Calculations on Pt2Cu2Zn in R-3m, rhombohedral with optB88-vdW yield a DOS within ~0.2 eV of E_F of 0.428 states/eV per atom.